Computed values

MACE-MPA-0 (machine-learned potential) predicts that HfVSiGe (space group Pmm2) (remark: doubtful: it relaxed to a cell whose proportions differ from the given one's by over 8%) has a VRH shear modulus G of 43.78 GPa, an aggregate Young's modulus Y (VRH) of 116.4 GPa, a Γ-point frequency of the computational cell's topmost phonon branch of 297.6 1/cm, a ν (Hill average) of 0.330, a longitudinal sound velocity v_l (polycrystalline) of 4.555 km s⁻¹ and a v_t (polycrystal) of 2.297 km s⁻¹.
MACE-MPA-0 (machine-learned potential) gives TiPdPtNiSi4 (space group Pm, monoclinic) (superlattice with 1/1 periodicity) a VRH shear modulus G of 51.47 GPa, an aggregate Young's modulus Y (VRH) of 138.2 GPa and a Γ-point frequency of the computational cell's topmost phonon branch of 333.2 1/cm.